Computed values

compound  space group  theory  electronic density of states near the Fermi level (within about 0.4 eV) [states/eV per atom]
monoclinic Si6CGe5  Pm  N12  0.072
Sc2ZrO  Cmmm  mBEEF  0.824